First-principles data

## VMnGa [#107], +0.75% axial strain in the [001] direction
LDA results
calculated Eg: 0.0 eV

## CaRhNiGe2 [#119]
PBEsol results
calculated Eg: 0.0 eV